Computed values

* ScLa₃Sr₃Te₈ (R3̄m): r²SCAN+rVV10 colour CIELAB (L*) 54, colour CIELAB (a*) -3, colour CIELAB (b*) -13, colour CIELAB (C*) 13
* MgTi2Al2 (P4/mbm): DFT-r2SCAN net magnetic moment 0.0 μB per atom
* HfTeS₄ (P2/m): r²SCAN+rVV10 shear modulus 23.6 GPa, Young's modulus 57.9 GPa, Poisson ratio 0.23, density 5.08 g/cm³, hydrostatic bulk modulus 26.2 GPa, universal anisotropy index 5.2
* In₂CdBr₂Cl₂ (C2/m): r²SCAN+rVV10 hole mass (at 2° from a) 0.78 m_e, hole mass (along b) 1.4 m_e, hole mass (at 2° from the normal to the ab plane) 10 m_e
* CrZrP (P4/nmm): DFT-r2SCAN shear modulus 98.5 GPa, Young's modulus 239 GPa, Poisson ratio 0.22, density 6.25 g/cm³, hydrostatic bulk modulus 140 GPa, universal anisotropy index 0.33
* Dy₂TbNa₃O₆ (C2/m): DFT-r2SCAN (remark: 4f levels left out) energy above hull 12 meV/atom, density 6.49 g/cm³
* Sr2ZnBiSb (Cmc21): r²SCAN shifted to the HSE06 gap+SOC calculated onset above band gap 0.04 eV, onset of direct absorption at 10 per μm 1.75 eV, direct absorption at 589 nm 18 per μm, efficiency of an ideal solar cell 0.5 μm thick by direct absorption 7.0 %
* Ce2AcUS8 (Pmmm): DFT-r2SCAN electron density of states mass 10 m_e, effective density of conduction states at 300 K 8e+20 per cm³, distance to the next conduction band of its spin 0.00 eV, hole mass 1.7 m_e, hole density of states mass 1.4 m_e, effective density of valence states at 300 K 4.2e+19 per cm³
* NiAcF₆ (C2/m): r²SCAN+U electrons per atom (filled shells, F 2p) 5.5, band centre from the valence band top (filled shells, F 2p) -2.87 eV
* PtSr₂Si₃ (P6/mmm): DFT-r2SCAN colour CIELAB (L*) 67, colour CIELAB (a*) -6, colour CIELAB (b*) 0.00, colour CIELAB (C*) 6
* Ga₂Pd₃Ba (P6/mmm): DFT-r2SCAN formation energy -0.8 eV per atom
* NpRbF₆ (R3̄): r²SCAN+U energy above hull 0.0 meV/atom, density 5.27 g/cm³
* Ce(HCO₂)₃ (R3m): r²SCAN+U shifted to the HSE06 gap refractive index at long wavelengths 1.66, electronic permittivity 2.75, refractive index at 589 nm 1.67, birefringence at long wavelengths 0.013, birefringence at 589 nm 0.016, Abbe number 62
* GaRh₂ (Pnma): DFT-r2SCAN (remark: metallic, and in good metals electrons carry most of the heat) bulk over shear modulus 2.59, longitudinal sound speed 5.55 km/s, transverse sound speed 2.80 km/s, mean sound speed 3.14 km/s, Debye temperature 391 K, minimum lattice thermal conductivity 1.1 W/(m K)
* Ti9Zn2Al (P4/mmm): DFT-r2SCAN wavelength (dip in reflectance) 460 nm, reflectance (dip in reflectance) 51 %
* NpNaCs₂F₆ (Fm3̄m): DFT-r2SCAN volume 20 Å³ per atom